Q: What does PBEsol ΔSCF on r2SCAN+rVV10 geometries give for a surface Re atom (bonded to 9 Re, and to Si of the adsorbate; level with the adsorbate-free surface's top heavy atom; one of 2 alike) beside the adsorbed product of the step SiMe3(NMe2) → SiMe3* + NMe2* on clean Re(0001) (θ = 0.95 nm⁻²) (remark: its lab check passed, but had no case like this; the product may have lower forms)?
A: The core-level Re 4f7/2 binding energy (from the Fermi level, calibrated to one measured line) is 40.33 eV and the core-level Re 4f7/2 binding-energy shift (relative to the substrate's own line) is -0.11 eV.